compound, symmetry, case, functional, remark, ΔE_sub [eV]
CdSnAsSb, Cc, "Ag substituting for Cd, 1 in 8", TM, doubtful: it includes the strain energy of another functional's geometry, 0.85